DFT results

SrZn2O3 (Immm) was studied in DFT (r2SCAN), where its lattice thermal conductivity along the most conductive direction at 300 K (BTE, r2SCAN) equals 5.00 W m⁻¹ K⁻¹. coesite (silica) (C2/c) was studied in r2SCAN+rVV10, where its lattice thermal conductivity along the most conductive direction at 300 K (BTE, r2SCAN) equals 10.44 W m⁻¹ K⁻¹.